First-principles data

r2SCAN+rVV10 run on ZrTi3CrC5 in R3m, neutral Zr antisite on the Cr site (Zr_Cr), 40-atom supercell, elemental reference states finished: defect formation enthalpy ΔH_f = -2.47 eV
PBEsol+DMFT run on (010) NiGeP3 surface in Cc, film 5.3 angstroms in thickness finished: computed band gap E_g = 0.00 eV
DFT (LDA) run on La3NiAl5 in P-62m finished: density of states within about 0.4 eV of the Fermi energy = 0.681 states/eV per atom
DFT-r2SCAN run on ScIn4AlN6 in C2 finished: computed largest gap near E_F = 1.379 eV, computed HOMO-LUMO gap = 1.379 eV
DFT-r2SCAN run on Ti2NbCo8Al in Fmmm finished: ΔH_f = -0.15 eV atom⁻¹
SCAN+rVV10 run on (10-10) Mg6AuBi2 surface in P-62m, film 6.6 angstroms in thickness finished: computed band gap E_g = 0.00 eV
N12-SX run on Cs2MgCl4 in I4/mmm, (001) surface, 8.4 Å film (remark: doubtful: it includes the strain energy of another functional's geometry) finished: surface energy γ = 0.07 J m⁻²
DFT-r2SCAN run on rutile VO2 in P42/mnm, Ag substituting for V, 1 in 8 finished: lattice constant a = 4.589 angstrom, c-axis lattice parameter = 2.881 angstrom, ⟨d_NN⟩ (dopant site, 6-fold coordination) = 2.196 angstrom, ΔV_atom/V_atom = 3.968 %